DFT results

1. amorphous Al2O3 with 7.2 OH per nm², reaction SiMe3(OMe) → SiMe3* + OMe* (SiMe3(OMe) = methoxytrimethylsilane), 1.11 nm² cell: rev-vdW-DF2//r2SCAN+rVV10 (remark: not checked against measurements; one patch of a glass that a learned potential made; the product is barely a minimum; the slab has a lower form) reaction energy (from the separated reactants to the adsorbed products) 0.07 eV
2. Si₂N₂O glass, reaction Si-O + H2O → Si-OH + H-O of one molecule with one Si-O bond, one bond chosen as representative, 1.61 Å long, coordination 3 O + 1 N at the attacked Si and 2 Si at the leaving O, angle at that O 122°: r2SCAN on r2SCAN+rVV10 geometries (remark: the same calculation in r2SCAN+rVV10 missed its lab check on reaction energies; a learned potential made the glass; other bonds change too; the attacked bond doesn't fully break) reaction energy (from the free gas and the empty glass, negative if favourable) 1.73 eV
3. the reaction Ru(cymene)(chd)* + O* → Ru(cymene)* + cyclo[CH(O)CH2CH2CHCHCH]* on Ru(10-15), chd: 1,3-cyclohexadiene, cymene: p-cymene: RPBE//rev-vdW-DF2 (remark: this method puts whole depositions too far uphill) reaction energy (each species adsorbed separately) 0.57 eV
4. the reaction cyclo[C(CHCH)CHCHCHCH]* + O* → cyclo[C(CHCH)CCHCHCH]* + OH* on Ir(211): RPBE//rev-vdW-DF2 (remark: not checked against measurements) reaction energy (each species adsorbed separately) 0.42 eV
5. F-covered W(110) (0.9 F atoms per nm² on the terrace), etch step *W + *F → WF(g) (the W is an adatom, and takes F from the terrace), periodic surface cell, 1.13 nm² in area: r2SCAN+rVV10 (remark: not checked against measurements) reaction energy (to the adsorbed product in its lowest form found) -0.67 eV
6. AlH₂(N(CH₃)₂)(a) → AlH(N(CH₃)₂)(a) + H(a) on molybdenum(110): rev-vdW-DF2 (remark: this method puts whole depositions too far uphill; a bond is so stretched that an adsorbate may be little more than its pieces) reaction energy (each species adsorbed separately) -0.21 eV
7. Si(100)-(2×1), with one H on each dimer atom, reaction PCl3 → PCl2* + Cl* (opening one of the surface's Si-Si bonds), 1.18 nm² cell: HSE06-D3(BJ)//r2SCAN+rVV10 (remark: not checked against measurements) reaction energy (from the separated reactants to the adsorbed products, with the surface annealed) -1.15 eV
8. F-terminated Si₀.₅Ge₀.₅(100)-(2×1) surface with one F per dimer atom, etch step F(g) → F (on the site's own Si), with the surface's Si-Si parted (the first reaction of F• near the Si-Ge back bond of (*Ge)(*Si)SiF2; once the site has reacted with 1 F2), one Si at the site starts with bonds of 1.59 and 1.59 Å to F, 2.34 Å to another Si and 2.38 Å to Ge, simulation cell of 1.22 nm²: HSE06-D3(BJ)//r2SCAN+rVV10 with a ωB97M-V cluster correction (remark: not checked against measurements; one random arrangement of the alloy) reaction energy (from the separated reactants to the product) -3.93 eV
9. surface decomposition of CH₂NH* to CH₂N* + H* on the Al termination of RuAl(100): r2SCAN+rVV10//rev-vdW-DF2 (remark: not checked against measurements) reaction energy (each species adsorbed separately) 0.42 eV
10. RhH(PF₃)₃(a) → Rh(PF₃)₃(a) + H(a) on the Rh(111) facet: r2SCAN+rVV10//rev-vdW-DF2 (remark: this method puts whole depositions too far uphill; a bond is so stretched that an adsorbate may be little more than its pieces; the slab's lower magnetic state isn't used) reaction energy (each species adsorbed separately) -0.54 eV
11. reaction Mo((CH3)3CN)2(N(CH3)2)* → Mo((CH3)3CN)(N(CH3)2)* + (CH3)3CN* on Si-terminated tetragonal MoSi2(112): rev-vdW-DF2 (remark: this method puts whole depositions too far uphill) reaction energy (each species adsorbed separately) -0.96 eV
12. reaction H₂O* + I* → HI* + OH* on Al-terminated Al₃Ti(110): optB88-vdW//rev-vdW-DF2 (remark: not checked against measurements) reaction energy (each species adsorbed separately) 0.45 eV
13. elementary step Al(N(CH₃)₂)(acac)_ad → Al(acac)_ad + N(CH₃)₂_ad on the Al/Rh-terminated (110) face of RhAl, acac: acetylacetonate: optB88-vdW//rev-vdW-DF2 (remark: this method puts whole depositions too far uphill) reaction energy (each species adsorbed separately) 0.65 eV
14. SiCl₂CH₃(a) → CH₃(a) + SiCl₂(a) on the (110) face of CsCl-prototype RuSi terminated by both Ru and Si: RPBE//rev-vdW-DF2 (remark: not checked against measurements) reaction energy (each species adsorbed separately) 0.78 eV
15. a-SiO₂ with a surface OH coverage of 4.1 per nm², reaction [C6H4N3]* + HfCl4 → Cl* + [C6H4N3]HfCl3 at a full inhibitor layer of benzotriazole (bound by benzotriazole + OH* → C6H4N3* + H2O; 2.1 per nm²), less one molecule per cell,, 1.45 nm² of surface per supercell: optB88-vdW//r2SCAN+rVV10 (remark: not checked against measurements; one patch of a glass that a learned potential made; the reference layer relaxed to a lower form; the slab has a lower form) reaction energy (from the separated reactants to the adsorbed products) -0.14 eV, reaction energy (from the separated reactants to the separated products) 0.86 eV
16. amorphous Si₃N₄ with 4.3 NH₂ and 4.3 NH per 100 Å² of surface, reaction N-H* + Ru(tmm)(CO)3 → N-Ru(CO)3(tmm·H)* (Ru(tmm)(CO)3 = tricarbonyl(trimethylenemethane)ruthenium) at a full inhibitor layer of trichloro(propyl)silane (bound by Si(nPr)Cl3 + H* → SiC3H7Cl2* + HCl; 2.6 per nm²), 1.16 nm² of surface per supercell: ωB97M-V//r2SCAN+rVV10 (remark: not checked against measurements; its edge-sharing tetrahedra may be unusually reactive; one patch of a glass that a learned potential made; the slab has a lower form) reaction energy (from the separated reactants to the adsorbed products) 2.06 eV
17. MgSiO₃ glass, reaction Si-O + HF → Si-F + H-O of one molecule with one Si-O bond, 3-bond average, typical sites: rev-vdW-DF2 on r2SCAN+rVV10 geometries (remark: the same calculation in r2SCAN+rVV10 missed its lab check on reaction energies; a learned potential made the glass; the search is unsure in glasses with a metal; many such bonds gave no path; at some sites the attacked bond doesn't fully break; at some sites the search may have missed a lower form) reaction energy (from the free gas and the empty glass, negative if favourable) -0.26 eV
18. decomposition SiHF₂* → SiF₂* + H* over Si-terminated IrSi(011), indexed with b < a < c: rev-vdW-DF2 (remark: not checked against measurements) reaction energy (each species adsorbed separately) -0.30 eV
19. 4H-SiC(0001) with bilayer-height steps and H termination away from the reaction site, reaction Al(CH3)3(g) → Al(CH3)2* + CH3* (dissociative adsorption; Al(CH3)2 goes to the C atom and CH3 to the Si atom) at an atom of a step's edge and a top atom bonded to it (bare C and bare Si), slab model with a 2.62 nm² lateral cell: HSE06-D3(BJ)//r2SCAN+rVV10 (remark: not checked against measurements) reaction energy (from the separated reactants to the product) -3.74 eV
20. surface reaction NH₂* + O* ⟶ NH* + OH* on the Al/Ir-terminated IrAl(110) slab: optB88-vdW//rev-vdW-DF2 (remark: not checked against measurements) reaction energy (each species adsorbed separately) 0.22 eV
21. CoI₂(a) → CoI(a) + I(a) on the Co(0001) facet: optB88-vdW//rev-vdW-DF2 (remark: this method puts whole depositions too far uphill) reaction energy (each species adsorbed separately) 0.05 eV
22. bare TiSi₂(001) in the C54 phase, reaction HfCp2Me2 → Hf(C5H5)2Me* + Me* (with further changes of bonds; HfCp2Me2 = bis(cyclopentadienyl)dimethylhafnium), 1.57 nm² of surface per supercell: rev-vdW-DF2//r2SCAN+rVV10 (remark: not checked against measurements; other bonds change too; the slab has a lower form) reaction energy (from the separated reactants to the adsorbed products) -1.19 eV
23. the reaction Al(N(CH3)2)2F* → Al(N(CH3)2)F* + N(CH3)2* on Al/Co-terminated CoAl(110): rev-vdW-DF2 (remark: this method puts whole depositions too far uphill) reaction energy (each species adsorbed separately) 0.10 eV
24. native copper oxide modeled as Cu₂O(100) with 5.6 bridging OH nm⁻², reaction Mo(MeCp)(CO)2(NO) → Mo(MeCp)(CO)(NO)* + CO (Mo(MeCp)(CO)2(NO) = dicarbonyl(methylcyclopentadienyl)(nitrosyl)molybdenum), 1.43 nm² of surface per supercell: r2SCAN+rVV10 (remark: not checked against measurements) reaction energy (from the separated reactants to the adsorbed products) -0.27 eV, reaction energy (from the separated reactants to the separated products) 0.11 eV, desorption energy of the gaseous product 0.38 eV